{"compound": "gas-phase dissociative ionization e⁻ + WCp(CO)(NO) → W(CO)(NO)⁺ + Cp + 2 e⁻", "method": "r2SCAN-D4//ωB97X-D3(BJ)", "remark": "not checked against measurements; the double hybrid and the other functionals disagree; a ground state's spin is unsure", "thermodynamic threshold (T = 0 K) [eV]": 12.36}
{"compound": "ZrO2 (polar orthorhombic, Pca2_1) with Ce on 12.5% of cation sites, dopants filling adjacent cation planes in turn, the planes perpendicular to the orthorhombic c axis of the polar phase", "system": "Zr28Ce4O64 supercell, cell shape and volume relaxed to zero stress", "method": "GGA-PBEsol", "remark": "not checked against measurements", "mean optical dielectric constant": 5.82}
{"compound": "diamond cubic Si", "space_group": "Fd-3m", "system": "Cr on Si's site, neutral, 2 unpaired electrons", "method": "r2SCAN + T-matrix and Boltzmann transport", "remark": "this method missed its lab check; leaves out scattering by the defect's spin or reorientation", "κ_L at room temperature with 1 × 10¹⁷ defects/cm³ [W/(m·K)]": 164, "lattice thermal conductivity at room temperature for a defect concentration of 1 × 10¹⁸ cm⁻³ [W/(m·K)]": 161, "lattice thermal conductivity κ_l (300 K, 1e19 defects/cm³) [W/(m·K)]": 140, "lattice heat conductivity for 1 × 10²⁰ defects per cubic centimetre at room temperature [W/(m·K)]": 84.7, "phonon thermal conductivity at room temperature and a defect density of 1 × 10²¹ cm⁻³ [W/(m·K)]": 33.2}
{"compound": "BaTiO3", "space_group": "P4mm", "system": "tetragonal perovskite structure, in tension along [100], other stresses relaxed", "method": "r²SCAN", "remark": "this method missed its lab check; in r2SCAN the structure is unstable, or nearly so, even before it's strained; earlier instabilities weren't tested", "tensile σ_ideal (first true-stress peak) [GPa]": 21.5}
{"compound": "reaction H2* → 2 H* on Ru(0001) precovered with 0.6 cymene per nm²", "system": "1.59 nm² cell, cymene: p-cymene", "method": "RPBE//rev-vdW-DF2", "intrinsic activation energy of the surface step, from the adsorbed reactant [eV]": 0.03, "activation energy of the reverse reaction from the separately adsorbed products [eV]": 0.60, "E_TS relative to the gas-phase reactant [eV]": -0.21}
{"compound": "solid Rh(C5H4NO2)(CO)2 (C5H4NO2 has SMILES O=c1ccccn1[O-])", "system": "molecular crystal, space group P21/c, 4 formula units per primitive cell", "method": "rev-vdW-DF2", "average length of the Rh–C bonds [Å]": 1.838, "average length of the Rh–O bonds [Å]": 2.036, "nearest O–H distance between neighboring molecules [Å]": 2.33, "minimum intermolecular C–C distance [Å]": 3.30, "nearest O–C distance between neighboring molecules [Å]": 3.25, "minimum intermolecular Rh–Rh distance [Å]": 3.51}
{"compound": "2H-AlN", "system": "point defect Na_Al, charge state -2, free-carrier scattering neglected, defect concentration 1 × 10²⁰ cm⁻³, directionally averaged", "method": "PBEsol (partly with r2SCAN force constants) + T-matrix and Boltzmann transport", "remark": "the same calculation in r2SCAN missed its lab check on dopants that give free carriers", "κ_L (300 K, defect mass perturbation only) [W/(m·K)]": 308}
{"compound": "sapphire (Al2O3)", "system": "point defect In_Al, charge -1, spin 1/2, about C3 symmetry, nucleus: O with 4 Al at 1.80 to 2.03 Å, 4.23 Å from the atom with the most spin, mean of 3 alike", "method": "r2SCAN on HSE06 geometries", "remark": "this charge is never the stable one; in a test radical the isotropic part was over 25% off the all-electron value", "¹⁷O hyperfine coupling (A_xx + A_yy + A_zz)/3 [MHz]": -11.8, "uniaxial hyperfine constant b of the oxygen-17 nucleus (A∥ = a + 2b) [MHz]": -0.68}
{"compound": "zincblende Ge0.5Si0.5", "system": "point defect Re_Si", "method": "HSE", "lowest stable charge state [e]": -1}
{"compound": "monoclinic HfO2", "system": "point defect Va_Hf, spin state with total moment 0 μB for defect charge 0 and 1 μB for defect charge -1", "method": "DD-r2SCAN", "total mass-weighted distortion ΔQ (0/-1) [amu^½ Å]": 5.40, "peak atomic displacement for the 0/-1 charge-state pair [Å]": 0.80}
{"compound": "interstitial Ru in a-SiCN:H with 21 at.% H", "system": "cell average, taking the minimum-energy configuration from each cell", "method": "PBEsol on r2SCAN geometries", "remark": "not checked against measurements; the glass is a bond-switching model; the guest binds to a flaw of the glass in some cells; this method may prefer other sites; charge or spin leaves the guest in some cells; inside a band", "trap level E_t − E_v (+1/+2) [eV]": -0.30}
{"compound": "Pca2₁ ZrO2 with 6.25% Al on cation sites, compensated by vacancies on 1.56% of O sites", "system": "(001) film, biaxial strain ε = 0%, one Zr30Al2O63 quasirandom cell, lowest-lying unconstrained +P to −P path found, 32 f.u.", "method": "GGA-PBEsol", "remark": "not checked against measurements", "ferroelectric switching barrier [meV per formula unit]": 20.8}
{"compound": "cubic Ir", "space_group": "Fm-3m", "system": "point defect He_i, other low-energy He position, CN = 3 (Ir), 1.62 Å to the nearest regular Ir lattice site", "method": "RPBE on rescaled r2SCAN geometries", "remark": "not checked against measurements", "ΔE without ZPE vs. the lowest-energy r2SCAN site (He next to 4 Ir) [eV]": 0.03}
{"compound": "gas-phase reaction C2HF⁻ → C2H⁻ + F", "system": "parent molecule: fluoroacetylene", "method": "ωB97M-V//ωB97X-D3(BJ)", "remark": "not checked against measurements; the ion is at best metastable", "dissociation energy at 0 K [eV]": 2.33}
{"compound": "SrF2(111)", "system": "reaction Sr* + F* + Sn(acac)2(g) → Sr(acac)* + SnF(acac)(g) at a top Sr atom (originally bonded to 7 F), 1.29 nm² cell", "method": "rev-vdW-DF2//r2SCAN+rVV10", "remark": "not checked against measurements", "reaction energy ΔE for taking up the ligand [eV]": 0.27}
{"compound": "N_O in a-InGaZnO4 (cooling rate 270 K/ps)", "system": "in place of an O atom that was bonded to two Zn (1.87, 1.98 Å) and two In (2.08, 2.22 Å)", "method": "DD-PBE0", "remark": "a learned potential made the glass; not checked against measurements, and a related check on crystals missed; a single hole may be bound too weakly; one site in one model; includes a lasting rearrangement of the glass", "U_eff [eV]": -0.53}
{"compound": "bare RuAl(110) surface", "system": "Si atom (bonded to 2 F, and to 2 Ru of the surface) of intact adsorbed SiF2, at a coverage of 1.00/nm²", "method": "PBEsol ΔSCF on r2SCAN+rVV10 geometries", "remark": "not checked against measurements", "E_B(Si 2p3/2) + Φ(adsorbate-free surface) − E_B(Si 2p3/2 of Si bonded to 2 F in gas-phase SiF2) [eV]": -5.05}
{"compound": "OH-terminated α-cristobalite SiO2(101) bearing 4.9 single Si–OH groups per square nanometer", "system": "surface O atom (bonded to H, and to F of the adsorbate; accepting an H bond from O, donating an H bond to O; 1.0 Å above the adsorbate-free surface's top heavy atom) beside reacted F2 (split into F (on Si) and FHO (with OH from the slab, with no bond to the surface)), at a coverage of 0.61/nm²", "method": "r2SCAN on r2SCAN+rVV10 geometries", "remark": "other products may be lower; less sure, as electrons probably drifted into a level that the hole pulls down", "Bader charge on core-ionised O, counting the hole's positive charge [e]": -0.32}
{"compound": "GaMe3 adsorbed on Ge(100)-(2×1), with one Cl on each dimer atom", "system": "non-dissociative adsorption, θ = 0.78 nm⁻²", "method": "ωB97M-V//r2SCAN+rVV10", "remark": "not checked against measurements; at best metastable, as a reacted form is lower in r2SCAN+rVV10", "adsorption energy (negative if bound) [eV]": -0.39}
{"compound": "bare Rh(111)", "system": "surface Rh atom (bonded to 9 Rh, and to Cl and Hf of the adsorbate; 0.1 Å above the adsorbate-free surface's top heavy atom; one of 2 alike) beside the adsorbed product of the step HfCl4 → HfCl3* + Cl*, coverage 1.01 per nm²", "method": "r2SCAN on r2SCAN+rVV10 geometries", "remark": "the product may have lower forms", "Bader effective charge of rhodium in the ground state [e]": -0.06, "Bader charge on core-ionised Rh, counting the hole's positive charge [e]": -0.15}
{"compound": "clean C54-TiSi2(001)", "system": "reaction [C4H7O]* + Hf(NMe2)4 → NMe2* + [C4H7O]Hf(NMe2)3* (Hf(NMe2)4 = tetrakis(dimethylamido)hafnium) at a full inhibitor layer of butanal (bound by butanal → C4H7O* + H*; 3.8 per nm²), 1.57 nm² periodic slab model", "method": "r2SCAN+rVV10", "remark": "not checked against measurements; other bonds change too; the slab has a lower form", "reaction energy with the products still adsorbed, referenced to the separated reactants [eV]": -0.07}
{"compound": "an extra Al atom in amorphous SiO2", "system": "charge +1, mean over cells' lowest sites", "method": "r²SCAN", "remark": "this method missed its lab check; a learned potential made the glass", "distance from Al to its nearest neighbor [Å]": 1.68}
{"compound": "a (111) superlattice of perovskite SrTiO3 and SrHfO3", "system": "2 and 2 cation planes in turn, stress-free, space group Pc, pseudocubic axes a ≤ b ≤ c", "method": "LDA", "remark": "not checked against measurements", "lattice constant a [Å]": 3.941, "lattice parameter b [Å]": 3.954, "c [Å]": 3.954, "cell volume per formula unit [Å³]": 61.59, "average inter-octahedral bond angle at the shared anions [deg]": 161.5, "max(abs(α − 90°), abs(β − 90°), abs(γ − 90°)) [deg]": 0.2}
{"compound": "Langmuir–Hinshelwood step MoO2Br2* + BH2* → MoO2Br* + BH2Br* on Mo(110)", "method": "rev-vdW-DF2", "remark": "this method missed its lab check", "activation barrier with respect to the separately adsorbed reactants [eV]": 1.07}